DFT results

Formula; Symmetry; Case; Functional; Remark; Result
one Ir atom adsorbed on the Al(111) slab with an applied equibiaxial tensile strain of 3%; -; -; r2SCAN+rVV10; "this method missed its lab check on metal adatoms; one such structure, met by chance"; adsorption energy from the free atom, once it has entered or rearranged the surface -8.930 eV
the aqueous cleavage of the Mo-O bond of MoO2(OH)-OMoO2OH (a cluster model of MoO3) by H3PO4; -; 2 further explicit waters, etchant at 1 mol/L, an alternative to the lowest path found, a path on which the metal first binds the new group; PBE0-D3(BJ)/SMD//B3LYP-D4; "this method missed its lab check; the metal has fewer neighbors than in many solids, so may react far more easily than its film; the metal may hold too few waters; ωB97M-V's barriers on metals are below measured ones; forms with a further bridge, which can be much lower, were left out"; activation free energy at 25 °C (largest rise from the reactants or any earlier minimum) 32.7 kJ/mol
the reaction CH3O* → HCHO* + H* on Hf/N-terminated HfN(100); -; -; RPBE//rev-vdW-DF2; not checked against measurements; reaction energy at infinite separation of the adsorbed species 0.39 eV
α-Al2O3; R-3c; Mg on Al's site next to Zn on Al's site, in its lowest form at each charge; hybrid DFT (HSE06); "the supercell may bias an open shell's anisotropy; not checked against measurements"; "change in formation energy per unit tensile biaxial strain in the (001) plane for charge state -1 with the Fermi level at the valence band maximum -337 meV/%; dE_f/dε for uniaxial stress ∥ [100] (ε > 0 in tension, q = -1, E_F = E_VBM, min. over orientations) -138 meV/%; maximum strain derivative of the defect formation energy over orientations, uniaxial tension along [100], charge state -1, Fermi level at the VBM -106 meV/%"